Simulation summary

[v2-sregTM] Nb₂Pt₉Al (P4/mmm), neutral V(Pt) (site 3 of 4), supercell size: 24 atoms (remark: doubtful: the average over energy may be far from the value at the Fermi level itself, and can even change the other way): density of states within about 0.4 eV of the Fermi level = 0.677 states/eV per atom
[HSE] Cd₂Zn₄S₅Te (P3): formation energy = -0.81 eV/atom
[r²SCAN] CsKZnSn (Amm2), neutral Cs-on-K antisite, 32-atom cell: calculated widest gap near the Fermi level = 0.640 eV, calculated gap between filled and empty levels = 0.640 eV
[HSE12s] rubidium hydrosulfide (R3m), (112̄0) facet, 15.5 Å thick film: calculated smallest direct gap = 3.946 eV